Calculated properties

[r2SCAN] Ta2Co3 [No. 43]: reflectance (450 nm) = 61 %, reflectance (550 nm) = 62 %, reflectance (633 nm) = 63 %, reflectance (650 nm) = 63 %
[r2SCAN+U] FePd2F8 [No. 12]: electrons per atom (filled shells, Fe 3d) = 5.5, band centre from the Fermi level (filled shells, Fe 3d) = -7.41 eV, electrons per atom (filled shells, Pd 4d) = 8.1, band centre from the Fermi level (filled shells, Pd 4d) = -2.65 eV, electrons per atom (filled shells, F 2p) = 5.6, band centre from the Fermi level (filled shells, F 2p) = -4.76 eV